SrRh2O4 [Pmmn] by r²SCAN -> mass per unit volume 6.33 g/cm^3, energy relative to competing phases 5 meV/atom, cohesive energy (E_coh) 5.03 eV per atom
Ca12Fe3InAl4Zr8Si4O48 [C2] by r²SCAN+U -> mass per unit volume 4.14 g/cm^3, energy relative to competing phases 4 meV/atom
Ag3Hg2In3Te8 [P-4] by r²SCAN+rVV10 -> mass per unit volume 6.40 g/cm^3, energy relative to competing phases 2 meV/atom, cohesive energy (E_coh) 2.70 eV per atom
Sc3Sb2S [P-3m1] by r²SCAN -> mass per unit volume 5.01 g/cm^3, energy relative to competing phases 63 meV/atom, cohesive energy (E_coh) 4.75 eV per atom, electronic DOS g(EF) 0.32 per eV per atom
BaY4O6 [Cmcm] by r²SCAN -> mass per unit volume 5.89 g/cm^3, energy relative to competing phases 194 meV/atom, cohesive energy (E_coh) 6.56 eV per atom, electronic DOS g(EF) 0.24 per eV per atom
CuGa31Sb8As24 [R3m] by r²SCAN+rVV10 -> mass per unit volume 5.44 g/cm^3, energy relative to competing phases 47 meV/atom, cohesive energy (E_coh) 3.36 eV per atom, electronic DOS g(EF) 0.13 per eV per atom
Zn8In7BP8S8 [R3m] by B3LYP -> mass per unit volume 4.18 g/cm^3, energy relative to competing phases 113 meV/atom
Cs2Bi2O5 [Imma] by r²SCAN -> mass per unit volume 7.42 g/cm^3, energy relative to competing phases 86 meV/atom, cohesive energy (E_coh) 3.49 eV per atom, electronic DOS g(EF) 0.10 per eV per atom
Cu3TiSe4 [P-43m] by r²SCAN -> mass per unit volume 5.16 g/cm^3, energy relative to competing phases -18 meV/atom, cohesive energy (E_coh) 3.95 eV per atom, electronic DOS g(EF) 1.10 per eV per atom
PtSe4 [P21/c] by r²SCAN+rVV10 -> mass per unit volume 7.44 g/cm^3, energy relative to competing phases 64 meV/atom, cohesive energy (E_coh) 3.56 eV per atom, electronic DOS g(EF) 0.21 per eV per atom
Rb2Se2O5 [P1] by r²SCAN -> mass per unit volume 3.55 g/cm^3, energy relative to competing phases -11 meV/atom, cohesive energy (E_coh) 3.63 eV per atom
KP [P212121] by r²SCAN -> mass per unit volume 2.08 g/cm^3, energy relative to competing phases -7 meV/atom, cohesive energy (E_coh) 2.67 eV per atom
SnV2O6 [P-31m] by r²SCAN+rVV10 -> mass per unit volume 5.66 g/cm^3, energy relative to competing phases 41 meV/atom, cohesive energy (E_coh) 5.78 eV per atom
V2Mo2O11 [R-3m] by r²SCAN+U -> mass per unit volume 3.70 g/cm^3, energy relative to competing phases 106 meV/atom
BaNb7O9 [P4/mmm] by GGA-PBEsol -> mass per unit volume 7.18 g/cm^3, energy relative to competing phases -4 meV/atom, electronic DOS g(EF) 0.28 per eV per atom
Y2ZnCo2(CN)12 [P1], no spin by r²SCAN -> mass per unit volume 1.75 g/cm^3, cohesive energy (E_coh) 5.87 eV per atom
K6ZnS4 [P6_3mc] by r²SCAN+rVV10 -> mass per unit volume 2.29 g/cm^3, energy relative to competing phases -23 meV/atom, cohesive energy (E_coh) 3.07 eV per atom
Ta4MoFe [P4/mmm] by r²SCAN -> mass per unit volume 14.80 g/cm^3, energy relative to competing phases 17 meV/atom, cohesive energy (E_coh) 7.12 eV per atom, electronic DOS g(EF) 0.57 per eV per atom
Tb5As4Te [Immm] by r²SCAN -> mass per unit volume 7.89 g/cm^3, energy relative to competing phases 16 meV/atom, electronic DOS g(EF) 0.18 per eV per atom
Fe3Pt4Ag [P4/mmm] by r²SCAN -> mass per unit volume 15.13 g/cm^3, energy relative to competing phases 14 meV/atom, cohesive energy (E_coh) 5.22 eV per atom, electronic DOS g(EF) 0.61 per eV per atom
Ge2ON2 [Cmc2_1] by r²SCAN -> mass per unit volume 4.53 g/cm^3, energy relative to competing phases 9 meV/atom, cohesive energy (E_coh) 4.65 eV per atom
Li16Tl15Zn16MnS32 [P1] by r²SCANh -> mass per unit volume 5.25 g/cm^3, energy relative to competing phases 68 meV/atom
Ca3Au [Pnma] by r²SCAN -> mass per unit volume 4.00 g/cm^3, energy relative to competing phases 1 meV/atom, cohesive energy (E_coh) 2.92 eV per atom, electronic DOS g(EF) 0.87 per eV per atom
K2Ba2Te2O9 [P6_3/mmc] by r²SCAN -> mass per unit volume 4.76 g/cm^3, energy relative to competing phases -29 meV/atom, cohesive energy (E_coh) 4.37 eV per atom